Calculated properties

Calculations on a neutral Ga monovacancy (site 4 of 4) in AlBGa4P6 (space group P3m1, no. 156) (48-atom supercell, elemental reference states) with PBEsol (remark: doubtful) yield an E_form of 3.80 eV.
Calculations on a neutral Sc monovacancy in ordered In0.5Sc0.5N (space group Pmc21, no. 26) (32-atom supercell, elemental reference states) with r2SCAN yield an E_form of 10.17 eV.
Calculations on a neutral Pt monovacancy (next to 3 Ca and 6 Ge) in CaGePt (space group P31m, no. 157) (27-atom supercell, elemental reference states) with HSE06 (remark: doubtful: it includes the strain energy of another functional's geometry) yield an E_form of 2.77 eV.
Calculations on a neutral O vacancy (4-fold site) in CaCr2HfO6 (space group R3) (40-atom cell, from the pure elements) with PBEsol yield an E_form of 4.95 eV.